| crystal | space group | method | result |
|---|---|---|---|
| Cs3ZrOF5 | I4mm | DFT-r2SCAN | electron density of states mass 0.49 m_e; effective density of conduction states at 300 K 8.7e+18 per cm³; distance to the next conduction band 0.43 eV; hole mass 2.0 m_e; hole density of states mass 14 m_e; effective density of valence states at 300 K 1.3e+21 per cm³ |
| ordered SrIn1.5Al0.5 | Cm | DFT-r2SCAN | absorption of a small sphere in water (400 to 700 nm) 11 μm²/μm³; absorption of a small sphere in water (700 to 1350 nm) 3.9 μm²/μm³ |
| Cs3Rb2CuSb2 | R-3m | r2SCAN+rVV10 | hole mass (in the ab plane) 1.1 m_e; hole mass (along c) 0.78 m_e |
| Sr3Mg4Au4 | Immm | DFT-r2SCAN | mean Bader basin volume (Sr) 20.1 Å³; mean Bader basin volume (Mg) 8.9 Å³; mean Bader basin volume (Au) 44.9 Å³ |
| Ag7Nb(SO4)6 | R-3 | DFT-r2SCAN | electron density of states mass 17 m_e; effective density of conduction states at 300 K 1.8e+21 per cm³; distance to the next conduction band 0.00 eV; hole mass 8.1 m_e; hole density of states mass 14 m_e; effective density of valence states at 300 K 1.3e+21 per cm³ |
| TlFe2Cl8 | C2/m | r2SCAN+U+rVV10 | magnetic moment 0.0 μB per atom |
| Pb3Ga3SbSi2O14 | P321 | DFT-r2SCAN | electrons per atom (filled shells, Ga 4p) 0.8; band centre from the valence band top (filled shells, Ga 4p) -4.18 eV; electrons per atom (filled shells, Sb 5s) 0.7; band centre from the valence band top (filled shells, Sb 5s) -8.23 eV; electrons per atom (filled shells, Sb 5p) 1.0; band centre from the valence band top (filled shells, Sb 5p) -4.78 eV |
| C22H34Cu2I2O4S4 | C2/m | DFT-HSE06 | calculated least direct gap 3.64 eV; calculated band gap with spin-orbit coupling 3.51 eV; calculated least direct gap with spin-orbit coupling 3.55 eV |